| Crystal | Method | Remark | E_sub (Ti replacing Rh, solid Ti and Rh as references) [eV] |
|---|---|---|---|
| single titanium atom substituted into the rhodium lattice 5.2 Å beneath the (110) face | BEEF-vdW on rescaled rev-vdW-DF2 geometries | the same calculation in rev-vdW-DF2 missed its lab check on pure metals | -2.46 |